DFT results

When the Hg recoil in InAs under +1.5% strain is calculated with VASP (LDA), the displacement threshold energy is 5.91 eV, the threshold electron beam energy for displacement damage is 391 keV, the barrier height for the return path is 0.237 eV and the pair relaxation volume is -11.3 Å3.

When a neutral O vacancy in Ba2CrO4 (space group Pnma) is calculated with r²SCAN+U, the vacancy-induced change in total magnetic moment is 0.00 μB.

When monoclinic Sn2WO5 (space group C2/m, no. 12) is calculated with r²SCAN+rVV10, the atomic volume is 16.1 Å³/atom.

When orthorhombic Ag3IBr2 (space group Immm, no. 71) (ion: Ag, by: vacancy) is calculated with the learned potential PET-MAD (on structures that it relaxed and DFT didn't), the activation energy for Ag vacancy hopping (machine-learned force field) is 0.12 eV and the Ag vacancy migration barrier for 3D diffusion (machine-learning potential) is 0.20 eV.

When orthorhombic ordered Cs0.5Rb0.5NbN2 (space group Pbca, no. 61) is calculated with DFT (r2SCAN), the ρ is 4.73 g/cm3, the formation energy ΔE_cp relative to the most competing phases is 3 meV atom⁻¹ and the cohesive energy is 5.18 eV/atom.

When orthorhombic HfNF (space group Fmmm, no. 69) is calculated with r²SCAN+rVV10, the atomic volume is 13.2 Å³/atom.

We ran DFT (r2SCAN) on cubic Ba2IrTaO6 (space group Fm-3m, no. 225) and found that its ρ is 9.24 g/cm3, its formation energy ΔE_cp relative to the most competing phases is 15 meV atom⁻¹ and its cohesive energy is 6.29 eV/atom.

When cubic lead scandium antimonate (space group Fm-3m, no. 225) is calculated with DFT (r2SCAN), the ρ is 8.43 g/cm3, the formation energy ΔE_cp relative to the most competing phases is 34 meV atom⁻¹ and the cohesive energy is 4.94 eV/atom.

When tetragonal ordered Na0.5Li1.5Se (space group P-4m2, no. 115) is calculated with hybrid DFT (HSE06), the total magnetic moment per atom is 0.00 μ_B/atom.

When the (001) surface of AcRh2Si2 (space group I4/mmm) is calculated with DFT (r2SCAN), the E_vac − E_F is 2.11 eV.

When rhombohedral barium hexafluoridoplatinate(IV) (space group R-3, no. 148) is calculated with r²SCAN, with faces that a learned potential relaxed and DFT didn't, the nanoparticle formation energy ΔE_f at a size of 5 nm, using slab models relaxed only with a machine-learned interatomic potential is -2.616 eV/atom.

We ran DFT (r2SCAN) on Si: the Si(001) surface with 6 F added, structure 3ceef3 and found that its energy change from the start is -3.63 eV.

When tetragonal BaPtCd (space group P4/nmm, no. 129) is calculated with DFT (r2SCAN), the formation energy ΔE_cp relative to the most competing phases is 44 meV atom⁻¹.

When ZrIrPt (space group Pnma) is calculated with DFT (r2SCAN), the total magnetic moment per atom is 0.00 μ_B/atom.

We ran r²SCAN with spin-orbit coupling on NaLiTe (space group Pnma) and found that its energy gap from the r2SCAN meta-GGA with spin-orbit interaction is 2.87 eV.

We ran PET-MAD, by classical dynamics on tetragonal Na2Ba3Sc2O5Se2 (space group I4/mmm, no. 139) (element: Na, temperature: 600, vacancies: 2) and found that its base-10 logarithm of the sodium tracer diffusivity D* (or its upper bound) at 600 K and 2% vacancies on the Na sublattice, by MD using a universal MLIP is -6.57 cm²/s, its log₁₀ σ_Na (ionic, 600 K, 2% of Na sites vacant, universal-potential MD, value or upper limit) is -1.94 S/cm and its activation energy for Na diffusion with 2% Na vacancies from MD with a universal potential is 0.21 eV.

When orthorhombic lead hafnium oxide (space group Ima2, no. 46) is calculated with DFT (r2SCAN), the ΔH_f is -2.76 eV/atom.

When the (110) surface of cubic CsPbF3 (space group Pm-3m) is calculated with DFT (r2SCAN), the ionization energy is 5.05 eV.

When tetragonal BaNi2Si2 (space group I4/mmm, no. 139) is calculated with DFT-PBE, the total magnetic moment per atom is 0.00 μ_B/atom.

We ran DFT (r2SCAN) on Cu2Zn (space group Immm) and found that its total magnetic moment per atom is 0.00 μ_B/atom.

When (Be, In)-codoped GaN (10^15.7 and 10^19 cm⁻³, respectively) grown at 900 °C with anion share 1 under a hydrogen partial pressure of 10^0 bar and post-annealed at 600 °C is calculated with VASP (PBEsol with hybrid band edges) (remark: hydrogen from H2 or its compound with the anion, whichever gives it the lower chemical potential), the acceptor ionization energy is 0.406 eV.

When orthorhombic CuNb3PS4 (space group Pmm2, no. 25) (element: Cu, temperature: 600, vacancies: 0) is calculated with PET-MAD, by classical dynamics (remark: an upper limit), the log10 of the Cu tracer diffusivity (or its upper bound) at 600 K in the defect-free crystal from universal MLIP molecular dynamics is -6.81 cm²/s.

We ran r²SCAN+rVV10 on the (103) facet of monoclinic NiTi2S4 (space group C2/m, no. 12) and found that its specific surface energy is 0.72 J/m².

When SrAuSi (space group P213) is calculated with DFT (r2SCAN), the atomic volume is 24.4 Å³/atom.

When GaN: GaN with 1 C, 1 Ga and 1 O added, and 2 N removed, in charge state +1, structure a891b7 is calculated with DFT (r2SCAN), the energy change from the start is -0.98 eV.

When orthorhombic TaNiAs (space group Pnma, no. 62) is calculated with DFT (r2SCAN), the total magnetic moment per atom is 0.00 μ_B/atom.

When orthorhombic LuRe2SiC (space group Cmcm, no. 63) is calculated with DFT (r2SCAN), the ρ is 12.86 g/cm3, the formation energy ΔE_cp relative to the most competing phases is 17 meV atom⁻¹, the cohesive energy is 6.82 eV/atom and the density of states at the Fermi energy is 0.41 per eV per atom.

We ran r²SCAN+rVV10 on tetragonal KLiTe (space group P4/nmm, no. 129) and found that its ΔH_f is -1.26 eV/atom.

When the (001) facet of orthorhombic K3Au5In (space group Imma, no. 74) is calculated with r²SCAN+rVV10, the E_vac − E_F is 3.33 eV.

We ran PET-MAD, on structures that it relaxed and DFT didn't on the (101) facet of orthorhombic ScRhSi (space group Pnma, no. 62) (remark: on (101), with the saddle 0.06 eV below the gas) and found that its N2 dissociation barrier starting from the gas-phase molecule, with energies and relaxed structures from a machine-learned interatomic potential is 0.00 eV.

When the (001) surface of ThGeSb (space group P4/nmm) is calculated with DFT (r2SCAN), the dissociative adsorption barrier of gas-phase H2 (r2SCAN) is 0.86 eV, the H2 dissociation TS energy (r2SCAN) is 0.86 eV and the H2 dissociated-state energy with the fragments next to each other (r2SCAN meta-GGA) is -0.07 eV.

We ran DFT (r2SCAN) on AcPd2Ge2 (space group I4/mmm) and found that its total magnetic moment per atom is 0.00 μ_B/atom.